Compound & Theory & Result \\
\hline
cubic CdSe(100) with a cubic RbF(100) overlayer & r²SCAN+rVV10 & ideal work of separation (W_sep) 0.380 J/m^2; shortest nearest-neighbor distance across the interface 2.29 Å; interface dipole -1.96 eV \\
hexagonal Hf2S(0001) with a fcc Cu(111) overlayer & r²SCAN+rVV10 & ideal work of separation (W_sep) 3.95 J/m^2; shortest nearest-neighbor distance across the interface 2.51 Å; contact potential 0.415 eV \\